First-principles data

When Ag2CuF6 (space group P21/c) is calculated with DFT-r2SCAN, the C11 is 77.5 GPa, the C12 is 61.5 GPa, the C13 is 55.5 GPa, the C22 is 81.4 GPa, the C23 is 55.8 GPa and the C33 is 85.8 GPa. When Ru₃TaSi₂ (space group No. 123) is calculated with DFT-r2SCAN, the imaginary part of the interband dielectric function at 0.5 eV is 16, the imaginary part of the interband dielectric function at 0.75 eV is 15, the imaginary part of the interband dielectric function at 1 eV is 26, the imaginary part of the interband dielectric function at 1.25 eV is 13, the imaginary part of the interband dielectric function at 1.5 eV is 9.0 and the imaginary part of the interband dielectric function at 2 eV is 14.